compound	symmetry	functional	calculated minimum direct energy gap [eV]
GaAlCuS3Br	No. 8	HSE06	2.502
Hg6S5Se	No. 157	HSE06	0.374